First-principles data

Task: estimate the HSE06 result for KICl2 [P63/mmc].
Answer: calculated band gap 3.26 eV

Q: What does r²SCAN give for Pb5Si3 [No. 6]?
A: The calculated band gap is 0.00 eV.

Task: estimate the HSE06 result for anosovite-type Ta3N5.
Answer: calculated band gap 2.26 eV

Q: What does r2SCAN+D3(BJ) give for Rh3P3I5Br [No. 157]?
A: The calculated band gap is 0.00 eV.

Task: estimate the WC result for CsSiS3 [No. 2] (+1.5% uniaxial strain along [100]).
Answer: calculated band gap 2.20 eV

Q: What does evGW0@PBEsol give for PtGeS [No. 29]?
A: The calculated band gap is 1.46 eV.

Q: What does HSE06 give for Pd2InHf [No. 123] (on the lattice of Pd2InAl)?
A: The calculated band gap is 0.00 eV.
In experiments on unstrained Pd2InHf (Heusler, Fm-3m), the band gap is 0 eV (a metal, no gap).

Q: What does HSE06 give for Ag3SiF7 [No. 8] (+3% biaxial strain in the (100) plane)?
A: The calculated band gap is 2.94 eV.

Q: What does PBEsol give for V2RhSi2 [No. 127]?
A: The calculated band gap is 0.00 eV.

Task: estimate the PBEsol0 result for MgCdHgSeTe2 [No. 1].
Answer: calculated band gap 2.07 eV

Q: What does TPSS give for Hf3PtAl3Si2 [No. 189]?
A: The calculated band gap is 0.00 eV.

Task: estimate the WC result for LiInS2 [No. 156].
Answer: calculated band gap 2.18 eV
Experiment gives LiInS2 (Pna21) a band gap of 3.54 eV (single crystal).